Computed values

Crystal & Symmetry & Functional & Result & measured \\
\hline
Zr & #63 & r2SCAN & ρ$_{calc}$ 6.50 g/cc; E$_{compound}$ − E$_{competing}$ phases 26 meV atom⁻¹; cohesive energy (E$_{coh}$) 5.66 eV per atom; density of states at the Fermi level 1.12 per eV per atom & Zr (P63/mmc): density 6.506 g/cm³ (at STP), cohesive energy 6.25 eV per atom (tabulated as surface binding energy, taken equal to cohesive energy) \\
PrNi$_4$Cd & #216 & r2SCAN & ρ$_{calc}$ 9.09 g/cc; E$_{compound}$ − E$_{competing}$ phases 12 meV atom⁻¹; density of states at the Fermi level 0.46 per eV per atom & - \\
BaMgIr & P4/nmm & r2SCAN+rVV10 & ρ$_{calc}$ 7.91 g/cc; cohesive energy (E$_{coh}$) 4.10 eV per atom; density of states at the Fermi level 0.52 per eV per atom & - \\
TaIr4Sn & I4/mmm & r2SCAN & ρ$_{calc}$ 16.81 g/cc; cohesive energy (E$_{coh}$) 7.02 eV per atom; density of states at the Fermi level 0.427 per eV per atom & - \\